| compound | space group | method | remark | calculated E_b of the optical-gap exciton [eV] |
|---|---|---|---|---|
| Bi3AsTe6 | R3m | the Wannier-Mott model (on r2SCAN's masses and permittivity) | by the Wannier-Mott model | 0.00 |
| zincblende zinc selenide | F-43m | the Wannier-Mott model (on r2SCAN's masses and permittivity) | by the Wannier-Mott model | 0.03 |
| Ag3SbS4 | Pmn21 | the Wannier-Mott model (on r2SCAN's masses and permittivity) | by the Wannier-Mott model | 0.02 |
| CdAlSbS | R3m | the Wannier-Mott model (on r2SCAN's masses and permittivity) | by the Wannier-Mott model | 0.02 |
| NaMgSb | P4/nmm | the Wannier-Mott model (on r2SCAN's masses and permittivity) | by the Wannier-Mott model | 0.04 |
| Cd2SnSiN4 | Pmn21 | the Wannier-Mott model (on r2SCAN's masses and permittivity) | by the Wannier-Mott model | 0.04 |